DFT (r2SCAN) run on InGaZnO4 (amorphous), O atom (bonded to 1 Ga and 2 Zn; 3.12 Å from the defect) at an O vacancy (charge 0; the missing O was bonded to 1 Ga and 2 Zn; nearest metals Zn at 1.6 Å, Ga at 1.7 Å, Zn at 1.8 Å, Zn at 2.7 Å and Zn at 3.3 Å) (remark: not checked against measurements; a learned potential made the glass; with the core hole its sign may differ) finished: initial-state ΔBE(O 1s) vs. the O mean in the defect-free film = -0.28 eV, initial-state ΔBE(O 1s) vs. the same atom without the defect = 0.14 eV